DFT results

Hf8Ga2SiGe (P422) | HSE06 | cell volume per atom 19.5 Å3/atom
CdHg₂Zn₂S₅ (R3m) | HSE06 | cell volume per atom 23.4 Å3/atom
Na2LaBiS4 (P2/m) | r²SCAN | cell volume per atom 24.7 Å3/atom
Ra₂BaSr₃Se₆ (Cm) | HSE06 | cell volume per atom 34.6 Å3/atom
HfNi₂As₂ (P3̄m1) | vdW-DF3-opt2 | cell volume per atom 15.9 Å3/atom
SnGe3SeTe3 (Pm), -1.5% biaxial strain in the (001) plane | rVV10 | cell volume per atom 29.2 Å3/atom
SrSiP (P4/nmm) | r²SCAN | cell volume per atom 25.6 Å3/atom
MgSn₃S₂Se₂ (R3m) | MACE-MPA-0 (machine-learned potential) | cell volume per atom 24.8 Å3/atom